Computed values

| Crystal | Space group | Case | experimental value | Method | Remark | Result |
|---|---|---|---|---|---|---|
| monoclinic ordered Sc0.6Al0.4N (100) surface | No. 12 | slab thickness = 13.2 Å | - | GGA-PBE | - | computed Eg (direct) 0.967 eV |
| hexagonal BaAlGe | No. 187 | neutral H interstitial (H_i), 24-atom supercell | - | GGA-PBEsol | - | density of electronic states g(E) within roughly 0.4 eV on either side of the Fermi level 0.440 states/eV per atom |
| 2H-aluminium phosphide (10-10) surface | - | slab thickness = 13.5 Å | - | AM05 | - | EA 3.90 eV |
| GeCSi2O8 | C2 | - | - | GGA-PBEsol | - | hole conductivity effective mass (directional harmonic mean) 2.622 m_0 |
| brookite titania (010) surface | No. 61 | slab thickness = 13.8 Å | TiO2 (brookite, Pbca): mean surface energy 1 J/m² (calorimetry) | rSCAN | doubtful: it includes the strain energy of another functional's geometry | E_surf 1.21 J m-2 |
| K2MgMnF6 | C2/m | (110) surface, 12.4 Å film | - | r²SCAN | doubtful: it includes the strain energy of another functional's geometry | E_surf 0.46 J m-2 |
| tetragonal NbRuAl2 | No. 119 | - | - | GGA-PBE | - | density of electronic states g(E) within roughly 0.4 eV on either side of the Fermi level 0.527 states/eV per atom |
| cubic Sc3CdC | No. 221 | - | - | SevenNet-l3i5 (machine-learned potential) | - | average volume per atom 19.0 Å³/atom |
| ScInGa2O6 | P-3m1 | (10-10) surface, 5.7 Å film | - | PBE+rVV10L | - | IP 6.69 eV |
| tetragonal InGa2Bi3 (100) surface | No. 119 | slab thickness = 7.0 Å | - | GGA-PBE | - | E_surf 0.30 J m-2 |
| tetragonal TaPO5 (100) surface | No. 129 | slab thickness = 16.2 Å | - | vdW-DF-cx | - | EA 4.95 eV |
| orthorhombic MgPbS2 (010) surface | No. 59 | slab thickness = 17.1 Å | - | GGA-PBE | - | computed bandgap energy 1.47 eV |
| HfSn2Te3S2Se | - | 2D sheet | - | GGA-PBE | doubtful: it includes the strain energy of another functional's geometry | ΔHf -0.52 eV per atom |
| NaAuTe | P63/mmc | (11-20) surface, 9.4 Å film | - | HSEsol | - | IP 5.82 eV |
| tetragonal HfZr2TiO8 | No. 111 | N replacing O (N_O) (3-fold site), dopant: N, 12.5% | - | r²SCAN | doubtful | computed largest eigenvalue gap in the neighborhood of the Fermi level 1.736 eV |
| ordered Mg0.5Zn0.5Se | - | film with its surfaces parallel to the (11-20) planes, slab thickness ca. 8 Å, Miller indices {110} in the underlying cubic lattice, O substitution at the outermost Se positions | - | HSE06+D3(BJ)-ATM | - | computed bandgap energy 2.72 eV |
| monoclinic NbAs2 (niobium diarsenide) | No. 12 | (100) facet, slab thickness = 12.2 Å | - | revPBE | - | WF 4.38 eV |
| rhombohedral molybdenum disulphide | - | 2D sheet, layer number N = 1 | - | r2SCAN+D3(BJ)-ATM | - | hole conductivity effective mass (directional harmonic mean) 2.826 m_0 |
| cubic germanium monotelluride (100) surface | - | slab thickness = 12.0 Å | - | GGA-PBEsol | - | IP 4.21 eV |
| tetragonal Fe2As (diiron arsenide) | No. 129 | Pt replacing Fe (Pt_Fe) (12-fold site), 1/16 substitution | - | r²SCAN | - | ΔE_sub -0.12 eV |
| Co3NiAl4 | Im-3m | - | - | MEAM (force field) | - | incompressibility 166 GPa |
| hexagonal Re2N | No. 194 | neutral B interstitial (B_i), 24-atom simulation cell, N-rich chemical potentials | - | r²SCAN | doubtful: it includes the strain energy of another functional's geometry | formation energy 2.45 eV |
| orthorhombic TiSe (titanium monoselenide) | No. 62 | (100) facet, slab thickness = 9.6 Å | - | RPBE | doubtful: it includes the strain energy of another functional's geometry | E_surf 0.90 J m-2 |
| monoclinic LaYNb2O8 | No. 5 | Re replacing Nb (Re_Nb) (site 2 of 2), 1/4 substitution | - | GGA-PBEsol | doubtful | largest on-site spin moment 0.744 Bohr magnetons |